Computed values

Q: What does scalar-relativistic r2SCAN give for an isolated system of one neutral carbon atom and one neutral palladium atom (different orbitals for different spins, lowest state found)?
A: The expectation value of S² (0.15 Å apart) is 2.02, the expectation value of S² (0.2 Å apart) is 2.01, the expectation value of S² (0.25 Å apart) is 2.00, the expectation value of S² (0.3 Å apart) is 2.01, the expectation value of S² (0.35 Å apart) is 2.03 and the expectation value of S² (0.4 Å apart) is 2.05.

Q: What does scalar-relativistic r2SCAN give for an isolated system of one neutral scandium atom and one neutral silver atom (different orbitals for different spins, lowest state found)?
A: The expectation value of S² (1.2 Å apart) is 2.02, the expectation value of S² (1.3 Å apart) is 2.02, the expectation value of S² (1.4 Å apart) is 2.02, the expectation value of S² (1.5 Å apart) is 2.01, the expectation value of S² (1.6 Å apart) is 2.01 and the expectation value of S² (1.8 Å apart) is 2.01.

Task: estimate the scalar-relativistic r2SCAN result for an isolated pair of neutral Mn and Br atoms (lowest electronic state found, spin-unrestricted).
Answer: expectation value of S² (1.2 Å apart) 6.02, expectation value of S² (1.3 Å apart) 6.02, expectation value of S² (1.4 Å apart) 6.02, expectation value of S² (1.5 Å apart) 6.02, expectation value of S² (1.6 Å apart) 6.03 and expectation value of S² (1.8 Å apart) 6.12

Task: estimate the scalar-relativistic r2SCAN result for an isolated system of one neutral titanium atom and one neutral arsenic atom (different orbitals for different spins, lowest state found).
Answer: expectation value of S² (0.25 Å apart) 0.75, expectation value of S² (0.3 Å apart) 0.76, expectation value of S² (0.35 Å apart) 0.76, expectation value of S² (0.4 Å apart) 0.75, expectation value of S² (0.45 Å apart) 0.75 and expectation value of S² (0.5 Å apart) 0.76

Task: estimate the scalar-relativistic r2SCAN result for an isolated system of one neutral hydrogen atom and one neutral aluminum atom (different orbitals for different spins, lowest state found).
Answer: expectation value of S² (0.25 Å apart) 2.01, expectation value of S² (0.3 Å apart) 2.01, expectation value of S² (0.35 Å apart) 2.01, expectation value of S² (0.4 Å apart) 2.01, expectation value of S² (0.45 Å apart) 2.01 and expectation value of S² (0.5 Å apart) 2.01

Task: estimate the scalar-relativistic r2SCAN result for an isolated pair of neutral Pd and Ir atoms (lowest electronic state found, spin-unrestricted).
Answer: expectation value of S² (0.4 Å apart) 8.76, expectation value of S² (0.45 Å apart) 3.89, expectation value of S² (0.5 Å apart) 0.75, expectation value of S² (0.6 Å apart) 3.76, expectation value of S² (0.7 Å apart) 3.76 and expectation value of S² (0.8 Å apart) 3.76

Task: estimate the scalar-relativistic r2SCAN result for an isolated system of one neutral antimony atom and one neutral lanthanum atom (different orbitals for different spins, lowest state found).
Answer: expectation value of S² (2.4 Å apart) 0.00 and expectation value of S² (2.6 Å apart) 0.00

Task: estimate the scalar-relativistic r2SCAN result for an isolated system of one neutral zirconium atom and one neutral barium atom (different orbitals for different spins, lowest state found).
Answer: expectation value of S² (2.4 Å apart) 12 and expectation value of S² (2.6 Å apart) 6.12

Task: estimate the scalar-relativistic r2SCAN result for an isolated system of one neutral titanium atom and one neutral xenon atom (different orbitals for different spins, lowest state found).
Answer: expectation value of S² (0.6 Å apart) 2.01, expectation value of S² (0.7 Å apart) 2.01, expectation value of S² (0.8 Å apart) 2.00, expectation value of S² (0.9 Å apart) 2.00, expectation value of S² (1 Å apart) 2.00 and expectation value of S² (1.1 Å apart) 6.01

Q: What does scalar-relativistic r2SCAN give for an isolated pair of neutral V and Ga atoms (lowest electronic state found, spin-unrestricted)?
A: The expectation value of S² (0.6 Å apart) is 2.02, the expectation value of S² (0.7 Å apart) is 2.02, the expectation value of S² (0.8 Å apart) is 2.02, the expectation value of S² (0.9 Å apart) is 2.01, the expectation value of S² (1 Å apart) is 2.10 and the expectation value of S² (1.1 Å apart) is 2.13.

Q: What does scalar-relativistic r2SCAN give for an isolated system of one neutral lanthanum atom and one neutral lutetium atom (different orbitals for different spins, lowest state found)?
A: The expectation value of S² (1.5 Å apart) is 6.01, the expectation value of S² (1.6 Å apart) is 6.01, the expectation value of S² (1.8 Å apart) is 6.02, the expectation value of S² (2 Å apart) is 0.00, the expectation value of S² (2.2 Å apart) is 0.00 and the expectation value of S² (2.4 Å apart) is 6.12.

Q: What does scalar-relativistic r2SCAN give for an isolated system of one neutral aluminum atom and one neutral osmium atom (different orbitals for different spins, lowest state found)?
A: The expectation value of S² (1.2 Å apart) is 0.76, the expectation value of S² (1.3 Å apart) is 0.76, the expectation value of S² (1.4 Å apart) is 1.25, the expectation value of S² (1.5 Å apart) is 1.21, the expectation value of S² (1.6 Å apart) is 3.78 and the expectation value of S² (1.8 Å apart) is 3.83.